DFT results

- Co3Fe2Ir7 (Cmmm): AM05 (remark: doubtful: it includes the strain energy of another functional's geometry) mixing enthalpy with respect to Cmmm Fe5Ir7 and Cmmm Co5Ir7 -13.24 meV atom⁻¹